Calculated properties

When a (11-20) film of HfMgAs2 (about 8 Å thick (on the ordered crystal's own axes), with Sb for the outermost As) is calculated with LDA, the average DOS within approximately ±0.2 eV of the Fermi level is 0.340 states/eV per atom.

We ran rev-vdW-DF2 on In3PdRh2Y3(10-10) surface [No. 189] (12.9 Å film) and found that its E_vac − E_F is 3.63 eV.

We ran r2SCAN on substitutional Ni on the Pd site (site 3 of 3) in Sn3Pd4Sr2As [No. 115] (1 in 16) and found that its average DOS within approximately ±0.4 eV of the Fermi level is 0.461 states/eV per atom.

We ran PBEsol on substitutional Re on the Ge site in cristobalite-like GeSe2 [No. 122] (1 in 10) (remark: doubtful) and found that its per-atom volume change ΔV/V_0 is -1.269 %.

When substitutional Se on the S site (2-fold site) in KAsS3 [No. 1] (1 in 18) is calculated with MACE-MPA-0+D3(BJ) (machine-learned potential) (remark: doubtful: it relaxed to a cell whose proportions differ from the given one's by over 8%), the substitution energy is 0.20 eV.

When a neutral Li interstitial in Li6PO5Br [F-43m] (52-atom cell, from the pure elements) is calculated with r2SCAN, the formation energy E_f is 3.55 eV.

We ran BLYP on Al3Mn [No. 69] and found that its average DOS within approximately ±0.4 eV of the Fermi level is 0.410 states/eV per atom, its spin polarization P close to the Fermi level is 1.82 % and its largest single-site spin moment (m_max) is 1.788 Bohr magnetons.

We ran HISS on a neutral vacant Ga site (next to 6 Ru and 3 Sc) in GaRuSc [No. 189] (27-atom cell) and found that its average DOS within approximately ±0.4 eV of the Fermi level is 0.398 states/eV per atom.

We ran r2SCAN+D3(BJ) on substitutional Se on the I site in ZrIBr2 [No. 38] (1 in 8) and found that its cell length a is 6.328 angstrom, its b-axis length is 12.38 angstrom, its lattice constant c is 6.887 angstrom, its avg. dopant–NN distance (2 neighbors) is 2.565 angstrom and its per-atom volume change ΔV/V_0 is -2.129 %.

We ran r2SCAN on the (100) surface of PtGaS [P21] (11.0 Å film) and found that its ionization potential is 5.23 eV.

When PtHfGe(001) surface [No. 62] (15.3 Å film) is calculated with PBEsol, the γ_surf is 2.27 J/m2.

We ran r2SCAN+D3(BJ)-ATM on a neutral Ga-on-Rh antisite in Ga3RhLa [No. 107] (25-atom cell, from the pure elements) and found that its formation energy E_f is 0.33 eV.

We ran r2SCAN on a neutral vacant Mo site in AlMn2Mo [No. 225] (32-atom cell, from the pure elements) (remark: doubtful) and found that its formation energy E_f is 1.46 eV.

When Cd3Pb4S5Te2 [No. 8] is calculated with PBEsol, the formation energy from the elements is -0.46 eV/atom.

We ran MACE-MPA-0 (machine-learned potential) on Ga3PAs2 [No. 9] and found that its mean atomic volume is 22.6 Å³/atom.

We ran PBEsol+D3(BJ) on Ba2Ca2Ag4Te3SF4 [I4mm] and found that its harmonic mean of the directional hole effective masses is 0.465 m_e.

When substitutional Si on the Ge site in Mn3Ge [No. 194] (1 in 6) is calculated with PBEsol+DMFT, the maximum PM-phase persistent d-shell moment is 1.542 Bohr magnetons and the largest instantaneous d-shell moment m_inst is 2.429 Bohr magnetons.

When substitutional Ge on the Sn site in Sn2PbK2Se4 [No. 12] (1 in 12) is calculated with evGW0@PBEsol, the computed widest gap in the density of states around E_F is 1.229 eV and the computed HOMO-LUMO energy gap ΔE_HL is 1.229 eV.

When the (001) surface of NbNiSi [Pnma] (10.5 Å film) is calculated with vdW-DF-cx (remark: doubtful: it includes the strain energy of another functional's geometry), the γ_surf is 3.18 J/m2.

We ran r2SCAN+rVV10 on NiPd2Te6(10-10) surface [No. 162] (11.9 Å film) and found that its γ_surf is 0.80 J/m2.

When Ba2MgUO6 [Fm-3m] is calculated with DSH, the computed widest gap in the density of states around E_F is 5.468 eV and the computed HOMO-LUMO energy gap ΔE_HL is 5.468 eV.

We ran HSE06 on substitutional Ni on the Ti site in Ti2MgO4 [No. 227] (25% Ni) and found that its average DOS within approximately ±0.4 eV of the Fermi level is 0.082 states/eV per atom, its spin polarization P close to the Fermi level is 99.99 %, its net spin magnetisation per cell is 4 Bohr magnetons and its largest single-site spin moment (m_max) is 1.730 Bohr magnetons.

We ran CHGNet 0.3.0 (machine-learned potential) on Co3Si(100) surface [No. 63] (9.3 Å film) and found that its γ_surf is 1.69 J/m2.

When the (100) surface of BaCa [P4/nmm] (14.0 Å film) is calculated with r2SCAN, the mean nearest-neighbor separation is 4.026 angstrom, the separation of the film's two opposite outermost atomic planes is 12.34 angstrom and the smallest interatomic separation is 3.923 angstrom.

We ran HSE06 on substitutional Sb on the Sn site (site 1 of 2) in Pt2Sn2HfS10 [No. 156] (1 in 6) (remark: doubtful: it includes the strain energy of another functional's geometry) and found that its substitution energy is 1.31 eV.

When Sn2ZrSSe5 [No. 8] is calculated with HSE06+D3, the computed min. direct gap is 1.318 eV.

When Rh2Ti(010) surface [No. 65] (11.8 Å film) is calculated with HSE06, the average DOS within approximately ±0.2 eV of the Fermi level is 0.606 states/eV per atom.

When In2Al3Sb5 [Imm2] is calculated with HSE06, the formation energy from the elements is -0.26 eV/atom.

When Ga2InSb3 [No. 20] is calculated with PBEsol, the formation energy from the elements is 0.01 eV/atom.

When CrHf2N3(001) surface [No. 71] (18.4 Å film) is calculated with r2SCAN, the average DOS within approximately ±0.2 eV of the Fermi level is 0.234 states/eV per atom, the spin polarization P close to the Fermi level is 2.45 % and the largest single-site spin moment (m_max) is 2.688 Bohr magnetons.

We ran PBEsol on Ga3NPAs(100) surface [No. 44] (5.5 Å film) and found that its electron affinity (EA) is 4.72 eV.

We ran HSE12s on Hf4MoPd3 [P4/mmm] and found that its computed bandgap is 0.00 eV.